Simulation summary

crystal & system & method & remark & σ of ε(+1/0) − E$_{VBM}$ over sites [eV] & σ of ε(0/-1) − E$_{VBM}$ over sites [eV] & σ of ε(-1/-2) − E$_{VBM}$ over sites [eV] \\
\hline
amorphous Si$_{2}$N$_{2}$O & vanadium substitutional on Si & HSE06 & this method failed its lab check in oxides; a learned potential made the glass & 0.49 & 0.58 & 0.69 \\